Computed values

Calculations on a neutral Te atom on Si's site in bromine-passivated silicon (001) surface with 2×1 periodicity (2.36 nm² cell) with HSE06-D3(BJ)//r2SCAN+rVV10 (remark: r2SCAN+rVV10 missed its lab check; its electronic state is in doubt) yield a segregation energy to the first (top) atomic layer from the 9th (negative = energetically favored) of -1.03 eV, a ΔE(9→2), negative when favorable of -0.45 eV, a ΔE(9→3) between dimer rows, negative when favorable of 0.00 eV, a ΔE<sub>seg</sub> (L9 → L4, trough site between dimer rows), <0 favourable of -0.09 eV, an E(layer 4, under a dimer row) − E(layer 9) of 0.00 eV and an E<sub>seg</sub>(9→6), negative = favourable of 0.01 eV. Calculations on Sc incorporated on the In sublattice (Sc<sub>In</sub>) in indium nitride (InN) (with the pure elements as reservoirs) with r2SCAN with HSE06 band edges (remark: an unsure finite-size correction; not checked against measurements) yield a formation energy with the Fermi level at midgap of -3.50 eV and a favored charge state for the Fermi level at the gap center of 0.00 e. Calculations on a Ga atom (bonded to 4 O; 3.73 Å from the defect) at interstitial H (charge +1; as a hydroxyl; nearest metals In at 2.5 Å, Ga at 2.6 Å, In at 2.7 Å, In at 2.7 Å and In at 2.7 Å) in amorphous In-Ga-Zn oxide (In:Ga:Zn = 3:1:1) with r2SCAN (remark: such values missed their lab check; a learned potential made the glass) yield a ⁷¹Ga quadrupolar coupling constant C_Q of 12.7 MHz and an asymmetry parameter of the nuclear quadrupole interaction of 0.65. Calculations on an N atom (bonded to 2 C and Si) of intact adsorbed SiMe(NMe2)3 on clean Cu(111) surface (coverage 1.14 per nm²) with PBEsol ΔSCF on r2SCAN+rVV10 geometries (remark: not checked against measurements; the hole is probably overscreened in this small cell; a charge-transfer final state, so the main line may lie higher) yield a core-level N 1s binding-energy shift (relative to N bonded to 2 C and Si in gaseous SiMe(NMe2)3, after adding the adsorbate-free surface's work function) of 1.06 eV. Calculations on a 3-atom Ru nanocluster on the (101) face of α-cristobalite SiO<sub>2</sub> carrying 2.4 Me3SiO groups/nm² and 2.4 OH groups/nm² (lowest form found, unreacted with the surface) with r2SCAN+rVV10 (remark: this method missed its lab check; may include a change of the surface itself; an atom lies within the surface; rests on an intact structure that is metastable against reacting with the surface) yield an average adatom–adatom binding energy per atom of the cluster, isolated-adatom reference (positive = attractive) of 1.89 eV, a detachment energy of one atom to an isolated adatom of 3.42 eV, a per-atom energy with the bulk metal as zero of 3.87 eV and a per-atom atomisation energy of the adsorbed cluster into gas-phase atoms, leaving the clean slab of 2.80 eV. Calculations on gaseous GeMe3(NH2) (name: aminotrimethylgermane) with G0W0@ωB97X-D3(BJ)//ωB97X-D3(BJ) (remark: not checked against measurements) yield an IE of occupied level 10, numbered from the top with degenerate levels merged of 22.0 eV, an IE of occupied level 11, numbered from the top with degenerate levels merged of 22.8 eV and an IE of occupied level 12, numbered from the top with degenerate levels merged of 26.1 eV. Calculations on an O atom (bonded to 1 In and 3 Zn; 3.14 Å from the defect) at an O vacancy (charge +2; the missing O was bonded to 2 In and 2 Zn; nearest metals Zn at 2.4 Å, In at 2.5 Å, Zn at 2.7 Å, In at 2.8 Å and Zn at 2.9 Å) in amorphous ternary oxide containing indium and zinc in a mole ratio of 1 to 1 with r2SCAN (remark: such values missed their lab check; a learned potential made the glass) yield a nuclear quadrupole coupling constant C_Q of ¹⁷O of -2.61 MHz and an asymmetry parameter of the nuclear quadrupole interaction of 0.80. Calculations on an O atom (neighbours Zn at 1.91 Å (which has 4 O), Zn at 1.95 Å (4 O), Zn at 1.99 Å (4 O), Zn at 2.05 Å (4 O)) in amorphous ternary oxide containing gallium and zinc in a mole ratio of 1 to 5 (defect-free, quenched sample 7) with HSE06 ΔSCF on r2SCAN geometries (remark: not checked against measurements; a learned potential made the glass) yield a core-electron binding energy shift ΔCEBE of O 1s from the O mean in the defect-free film of 0.02 eV. With PW6B95-D3(BJ)//ωB97X-D3(BJ), we obtain for the gas-phase ligand exchange AlF3 + SiH(CH3)3 → AlHF2 + SiF(CH3)3 (remark: not checked against measurements) a reaction enthalpy ΔH<sub>r</sub> (298 K) of 9.6 kJ mol⁻¹. With r2SCAN, we obtain for a Zn atom (neighbours O at 1.98, 2.02 and 2.04 Å; H at 1.70 Å; nearest metal Zn at 2.92 Å; 1.7 Å from the defect) at an O vacancy holding one H (charge +1; as H on metal; the missing O was bonded to 2 In and 2 Zn; nearest metals In at 1.9 Å, Zn at 2.0 Å, Zn at 2.4 Å, In at 2.6 Å and Ga at 3.5 Å) in a-In–Ga–Zn–O with cation ratio In:Ga:Zn = 5:1:3 (remark: not checked against measurements; a learned potential made the glass; without the cell's charged background, about 0.2 eV higher per unit of positive charge; with the core hole its sign may differ) an initial-state Zn 1s binding energy relative to the average for zinc in the defect-free film of 1.00 eV and an initial-state Zn 1s core-level binding energy shift relative to the same atom in the defect-free structure of 0.66 eV. Calculations on Sc incorporated on the In sublattice (Sc<sub>In</sub>) in bixbyite indium oxide in No. 206 (C2-symmetric In site, charge +2) with PBEsol (partly with r2SCAN force constants) + T-matrix (remark: not checked against measurements; the defect's scattering is probably a little low; a charged defect's resonance can depend on the cell's size) yield a f<sub>res</sub>,min from the phonon scattering phase shifts, sharp or broad resonance of 4.3 THz. Calculations on an O atom (bonded to 1 In, 1 Ga and 1 Zn; 2.44 Å from the defect) at interstitial H (charge -1; as H on metal; nearest metals Ga at 1.6 Å, Ga at 1.8 Å, Ga at 2.8 Å, In at 3.0 Å and Ga at 3.2 Å) in a-In–Ga–Zn–O with cation ratio In:Ga:Zn = 1:2:1 with LAK on r2SCAN geometries (remark: such values missed their lab check; a learned potential made the glass; usually not the lowest form at this charge) yield a nuclear quadrupole coupling constant C_Q of ¹⁷O of 5.29 MHz. With rev-vdW-DF2, we obtain for N<sub>2</sub>O* → N<sub>2</sub>* + O* on Ir(111) at a MeCp precoverage of 1.9 nm⁻² (1.61 nm² cell) (remark: this method missed its lab check on clean surfaces' barriers; the clean surface's cell may differ in width) a ΔΔE_TS (covered − clean, each vs. gas phase) of -0.30 eV. With PBEsol, we obtain for a N–Cl defect pair (N<sub>S</sub>–Cl<sub>S</sub>) in 2H-molybdenum disulfide (2H polytype, at the measured lattice, charge 0, C3v symmetry, local vibrational mode: the 2nd highest of 3) a harmonic frequency ω of 561 cm^-1. Calculations on a zirconium–oxygen divacancy (V<sub>Zr</sub>–V<sub>O</sub>) in HZO (HfZrO<sub>4</sub>) in No. 7 (on the O site with 2 Hf + 1 Zr neighbours at a mean 2.11 Å, net spin 1 μB at charge +1 and 0 μB at charge 0, in a metastable form at charge 0) with HSE06 + one-dimensional multiphonon theory (remark: other routes probably dominate; such values missed their lab check badly, and real capture can be far faster) yield an electron capture cross-section σ<sub>n</sub> at 300 K via direct multiphonon emission, defect charge q = +1 before capture of 1.5e-24 cm², an electron capture cross-section σ<sub>n</sub> at 450 K via direct multiphonon emission, defect charge q = +1 before capture of 5.3e-23 cm² and an electron capture coefficient C<sub>n</sub> at 300 K by direct multiphonon capture, initial charge state +1 of 1.3e-17 cm³/s. Calculations on the reaction Sr-O + HCl → Sr-Cl + H-O of one molecule with one Sr-O bond in amorphous SrTiO3 (at one 2.59 Å bond picked as typical, with the attacked Sr bonded to 7 O, and the leaving O to 1 Ti and 3 Sr at angles of 89°, 97° and 110° to the bond, in the product) with r2SCAN+rVV10 (remark: a learned potential made the glass; other bonds change too; the molecule falls apart with no barrier) yield a Bader effective charge of the Sr being attacked of 1.61 e, a Bader effective charge of the departing O atom of -1.32 e, a net atomic charge of the molecule's Cl from Bader analysis of -0.76 e and an AIM charge on the hydrogen atom being transferred of 0.59 e. Calculations on the recoil ejection of Cl from the surface of initially bare Mo(100), then modified (added Cl: 1.3 per nm²) (kick along the outward normal to the Cl atom, which has 2 Cl-Mo bonds to the surface and is outermost, 0.79 nm² cell at 0 K, one trajectory after a recoil of 4.892 eV) with r2SCAN molecular dynamics (remark: the fragment may still share charge with the slab where its flight was stopped) yield a net upward shift of the chlorine atom 10.19 fs into the trajectory of 0.51 Å, a net upward shift of the chlorine atom 22.19 fs into the trajectory of 1.04 Å, a net upward shift of the chlorine atom 36.3 fs into the trajectory of 1.58 Å, a net upward shift of the chlorine atom 50.09 fs into the trajectory of 2.02 Å and a net upward shift of the chlorine atom 69.33 fs into the trajectory of 2.55 Å. With transition-state theory on RPBE-D3(0) on r2SCAN+rVV10 geometries, we obtain for one Si atom on freestanding h-BN monolayer with a V_B defect having its 3 rim sites occupied by substitutional O (remark: not checked against measurements; bonds of the sheet break open; the atom probably desorbs more easily than it passes; rough, by a factor of ten or more; no tunnelling) a decimal logarithm of the 25 °C crossing rate in s⁻¹ over the through-sheet barrier from the as-landed state of -24.8 and a decimal logarithm of the 400 °C crossing rate in s⁻¹ over the through-sheet barrier from the as-landed state of -4.0. With r2SCAN, we obtain for Li-Ta codoped zincblende AlN with 4.17% and 4.17% of the cations replaced, respectively (stress-free, one quasi-random Al44Li2Ta2N48 cell) (remark: not checked against measurements) an energy relative to the wurtzite phase of 88.5 meV per formula unit. With RPBE, we obtain for Al at the coincidence interface of Ir(111) with Al-terminated α-Al2O3(0001) (one solute atom per 0.77 nm², matched at 3:1 surface cells, rotated by 30°, Al2O3 strained by -1.1% and -1.1%) (remark: not checked against measurements; an idealized interface, with no sites tried inside the Al2O3; the cell's two interfaces act on each other across the thin layer) a solute segregation energy to the lowest-energy site from a substitutional site in bulk Ir (negative if bound) of -0.95 eV. With PBEsol ΔSCF on r2SCAN+rVV10 geometries, we obtain for a surface O atom (bonded to H and 3 Y; 0.2 Å above the adsorbate-free surface's top heavy atom) beside reacted hexafluoroacetylacetone (enol) (split into C5HF6O2 (on Y) and H (on O)) on C-type (bixbyite) Y<sub>2</sub>O<sub>3</sub>(111) without adsorbates (coverage 0.52 per nm²) (remark: its lab check passed, but had no case like this; other products may be lower) an O 1s core ionization energy (relative to the vacuum level of the surface with no adsorbate, calibrated using one experimental peak) of 536.57 eV and an O 1s binding energy shift relative to the substrate peak of 2.52 eV. Calculations on θ-CuAl<sub>2</sub>(101) (Al/Cu termination) with an Al(CH<sub>3</sub>) adlayer (1.41 nm² cell) with r2SCAN+rVV10//rev-vdW-DF2 (remark: not checked against measurements) yield a mean energy of formation per adsorbate from Al(s), CH<sub>4</sub>(g) and H<sub>2</sub>(g) at 0.7 per nm² of 0.13 eV, a mean energy of formation per adsorbate from Al(s), CH<sub>4</sub>(g) and H<sub>2</sub>(g) at 4.3 per nm² of 0.11 eV, a mean energy of formation per adsorbate from Al(s), CH<sub>4</sub>(g) and H<sub>2</sub>(g) at 5.7 per nm² of 0.10 eV, a mean energy of formation per adsorbate from Al(s), CH<sub>4</sub>(g) and H<sub>2</sub>(g) at 7.1 per nm² of 0.08 eV, a mean energy of formation per adsorbate from Al(s), CH<sub>4</sub>(g) and H<sub>2</sub>(g) at 8.5 per nm² of 0.16 eV and a mean energy of formation per adsorbate from Al(s), CH<sub>4</sub>(g) and H<sub>2</sub>(g) at 9.9 per nm² of 0.28 eV. With r2SCAN+rVV10, we obtain for B1 MgO with 8 substitutional Be on the Mg sublattice per 16-formula-unit supercell (lowest arrangement found, stress-free, space group I41/a) (remark: not checked against measurements; the rock-salt cell is probably only metastable; the rock-salt cell is far from its ideal form) an ECN of Be of 4, a maximum Be displacement from the ideal position of 1.25 Å and a maximum O displacement from the ideal position of 1.45 Å. With ωB97M-V/SMD//B3LYP-D4, we obtain for the first transition state in the aqueous cleavage of the Si-Si bond of SiH(SiH3)(OH)-SiH3 (a cluster model of silicon) by HF2⁻ with NH4⁺ (3 further explicit waters, etchant at 1 mol/L, its parts already together, associative path; at this point: Si-F forms and 2 H transfers) a Si–Si(leaving group) Wiberg bond index of 0.95, an IAO partial charge of the central Si of 0.73 e, a leaving Si atom charge (IAO) of 0.36 e and a Wiberg bond index of the forming Si–F bond of 0.15.